First-principles data

According to rev-vdW-DF2, CH3OH adsorbed on the Al-terminated (110) surface of γ-TiAl (remark: this method missed its lab check) has a binding energy to the surface (negative if bound) of -0.71 eV and a formation energy w.r.t. CH4(g) + H2O(g) + H2(g) of 0.46 eV.